| Formula | Symmetry | Case | Theory | Remark | Result |
|---|---|---|---|---|---|
| Sr₂HfZrF₁₂ | C222 | - | MGGAC | - | orientationally averaged effective hole mass (harmonic average) 3.113 mₑ |
| MgCdZn₂O₄ | R3m | biaxially strained by +2% in the (112̄0) plane | DFT-r2SCAN | - | orientationally averaged effective hole mass (harmonic average) 0.719 mₑ; strain energy 6.672 meV/atom; average in-plane stress (tensile positive) 4.289 GPa |
| thortveitite-type indium pyrosilicate | - | at a pressure of 3 GPa | DFT-r2SCAN | doubtful | orientationally averaged effective hole mass (harmonic average) 2.217 mₑ |
| MnGe₂SSe₂ | Imm2 | - | DFT-r2SCAN | doubtful: the gap is so narrow that the bands may be inverted | orientationally averaged effective hole mass (harmonic average) 0.113 mₑ |
| La₂PbZrO₆ | R3 | - | DFT-PBEsol | doubtful | orientationally averaged effective hole mass (harmonic average) 3.389 mₑ |
| CsCl-type strontium monoxide | - | at a pressure of 20 GPa | DFT-r2SCAN | - | orientationally averaged effective hole mass (harmonic average) 0.792 mₑ |
| Sr2ZnAsPO8 | R3m | - | DFT-r2SCAN | doubtful | orientationally averaged effective hole mass (harmonic average) 6.875 mₑ |
| Ba₂ScBiO₆ | R3̄ | cell parameters taken from Pb₂ScBiO₆ | DFT-HSE06 | doubtful | orientationally averaged effective hole mass (harmonic average) 1.230 mₑ |
| C8H18As2O4 | C2/m | at 1 GPa | r2SCAN+D3(BJ) | doubtful | orientationally averaged effective hole mass (harmonic average) 3.493 mₑ |
| CaMg₅Se₆ | C2/m | biaxially strained by +0.8% in the (100) plane | WC | - | orientationally averaged effective hole mass (harmonic average) 0.374 mₑ; strain energy 1.086 meV/atom; average in-plane stress (tensile positive) 0.992 GPa |
| C₆H₈B₂O₄ | P1̄ | biaxially strained by -1.2% in the (010) plane | mTASK | doubtful | orientationally averaged effective hole mass (harmonic average) 1.938 mₑ |
| HfZr2Se6 | P-31c | - | r2SCAN+D3(BJ) | - | orientationally averaged effective hole mass (harmonic average) 0.539 mₑ; energy measured from that of the P3̄1m ordering with an unlike-pair fraction of 67% -0.016 meV/atom |